First-principles data

orthorhombic Sb$_2$Se$_3$, Mo$_{i}$ by r²SCAN+rVV10 => Bader charge of the Mo atom in charge state -4 0.58 e
InAlP2 [P-4m2], Mo on In's site by r2SCAN meta-GGA => Bader charge of the Mo atom in charge state +1 1.09 e